Simulation summary

formula & space group & system & theory & remark & result \\
\hline
arsenopyrite-type RuSbTe & - & negative charge carriers (e⁻) & r2SCAN + spin-orbit coupling & The undoped crystal's own electrons and holes change the coefficient by 10 μV/K or more up to 10¹⁸ per cm³ at 600 K and up to 10¹⁹ at 900 K, and the second set's often at heavier doping and lower temperature too. Those values, of which some even have their sign reversed, hang on the gap, and on giving electrons and holes the same relaxation time. r2SCAN usually makes a gap too narrow. HSE06 gives these bands a gap of 1.05 eV & thermoelectric power at 300 K and a carrier density of 1e+18 cm⁻³ -625 uV/K; thermoelectric power at 300 K and a carrier density of 1e+19 cm⁻³ -428 uV/K; thermoelectric power at 300 K and a carrier density of 1e+20 cm⁻³ -242 uV/K; thermoelectric power at 300 K and a carrier density of 1e+21 cm⁻³ -112 uV/K \\
orthorhombic PdPS & Pbcn & - & r2SCAN + spin-orbit coupling & The undoped crystal's own electrons and holes change the coefficient by 10 μV/K or more up to 10¹⁹ per cm³ at 900 K, and the second set's often at heavier doping and lower temperature too. Those values, of which some even have their sign reversed, hang on the gap, and on giving electrons and holes the same relaxation time. r2SCAN usually makes a gap too narrow. HSE06 gives these bands a gap of 1.80 eV & undoped Seebeck coefficient at 600 K -413 uV/K; undoped Seebeck coefficient at 900 K -288 uV/K \\
monoclinic YTiO$_3$F & C2/m & calculated at 600 K & DFT (r2SCAN) & - & median mean free path (MFP) of heat-conducting phonons 8.6 nm; median v$_g$ of heat-carrying phonons 2.8 km/s; median relaxation time of heat-carrying phonons 2.4 ps \\
B11 TiAu & P4/nmm & calculated at 600 K & DFT (r2SCAN) & - & median mean free path (MFP) of heat-conducting phonons 27 nm; median v$_g$ of heat-carrying phonons 2.0 km/s; median relaxation time of heat-carrying phonons 13 ps \\
alpha-Sr2V2O7 & P-1 & electrons & r2SCAN + spin-orbit coupling & The electrons are so heavy that they may hop rather than move in bands, which the calculation assumes & thermoelectric power at 300 K and a carrier density of 1e+18 cm⁻³ -718 uV/K; thermoelectric power at 300 K and a carrier density of 1e+19 cm⁻³ -520 uV/K; thermoelectric power at 300 K and a carrier density of 1e+20 cm⁻³ -321 uV/K; thermoelectric power at 300 K and a carrier density of 1e+21 cm⁻³ -123 uV/K \\
trigonal BaSrV$_4$N$_8$ & P$\bar{3}$1m & - & DFT (r2SCAN) & - & mean onsite force constant of the barium atoms 79 N/m; mean onsite force constant of the strontium atoms 80 N/m; mean onsite force constant of the vanadium atoms 553 N/m; mean onsite force constant of the nitrogen atoms 248 N/m \\
tetragonal BaGaAlSe$_4$ & P4/nbm & calculated at 600 K & r2SCAN+rVV10 & - & single-grain lattice thermal conductivity κ$_l$ (a axis, 100 nm grain) 0.76 W/(m·K); intragrain lattice thermal conductivity along b for a grain size of 100 nm 0.76 W/(m·K); c-axis lattice thermal conductivity of a single 100 nm grain 1.8 W/(m·K) \\
trigonal Gd$_2$SnI$_2$ & P$\bar{3}$m1 & - & r2SCAN+rVV10 & - & Gd RMS displacement per axis at 298 K 0.098 Å; Sn RMS displacement per axis at 298 K 0.093 Å; I RMS displacement per axis at 298 K 0.117 Å \\
monoclinic SnGe$_3$S$_4$ & Pm & - & DFT (r2SCAN) & signs depend on the cell's orientation & second-order NLO tensor element d$_{12}$ 39.6 pm/V; second-order NLO tensor element d$_{11}$ 27.7 pm/V; second-order NLO tensor element d$_{33}$ -13.5 pm/V; second-order NLO tensor element d$_{31}$ -9.73 pm/V; second-order NLO tensor element d$_{32}$ -2.80 pm/V; second-order NLO tensor element d$_{13}$ 2.16 pm/V \\
SrCo(CO3)2 & P-1 & - & r2SCAN+U & has imaginary modes & lowest phonon frequency ω$_{min}$ (imaginary shown as negative) -19 cm^-1; maximum phonon frequency 1552 cm^-1; ω$_{LO}$,max at Γ 1552 cm^-1 \\
Cu2SnF8 & C2/m & - & hybrid DFT (HSE06) & - & ion-clamped dielectric constant 2.33; refr. index 1.53; birefringence δ 0.060; sub-bandgap reflectance 0.043; α$_e$ 10.0 Å³ per formula unit \\
orthorhombic Mg$_3$HgSe$_4$ & Pmn2$_1$ & - & r2SCAN+rVV10 & - & mean onsite force constant of the magnesium atoms 98 N/m; mean onsite force constant of the mercury atoms 69 N/m; mean onsite force constant of the selenium atoms 112 N/m \\
hexagonal CaCuAs & P6$_3$/mmc & - & DFT (r2SCAN) & - & Ca RMS displacement per axis at 298 K 0.093 Å; Cu RMS displacement per axis at 298 K 0.096 Å; As RMS displacement per axis at 298 K 0.086 Å \\
orthorhombic Na$_2$Co(HPO$_3$)$_2$ & P2$_1$2$_1$2$_1$ & - & r2SCAN+U & - & root-mean-square displacement of oxygen atoms along a at 298 K 0.125 Å; root-mean-square displacement of oxygen atoms along b at 298 K 0.124 Å; rms thermal displacement of O atoms parallel to c at 298 K 0.115 Å \\
tetragonal SmPdSb$_2$ & P4/nmm & - & DFT (r2SCAN) & - & ħω_max 21 meV \\
antiperovskite Ba3SnO & Pm-3m & - & r2SCAN + spin-orbit coupling & The undoped crystal's own electrons and holes change the coefficient by 10 μV/K or more up to 10¹⁹ per cm³ at 300 K, up to 10²⁰ at 600 K and up to 10²⁰ at 900 K, and the second set's often at heavier doping and lower temperature too. Those values hang on the overlap, and on giving electrons and holes the same relaxation time. r2SCAN can close a real gap. HSE06 gives these bands a gap of 0.04 eV & intrinsic conductivity per unit relaxation time (σ/τ) at T = 300 K 2.0 ×10¹⁸ per Ω m s; intrinsic conductivity per unit relaxation time (σ/τ) at T = 600 K 4.8 ×10¹⁸ per Ω m s; intrinsic conductivity per unit relaxation time (σ/τ) at T = 900 K 8.3 ×10¹⁸ per Ω m s \\